{"formula": "InAl₂GaBAs₅", "sg": "Cm", "xc": "PBEsol", "cell volume per atom [Å3/atom]": 21.6}
{"formula": "trinickel nitride", "sg": "P6₃22", "case": "+2.4% biaxial strain parallel to (101̄0)", "xc": "r2SCAN", "cell volume per atom [Å3/atom]": 9.8}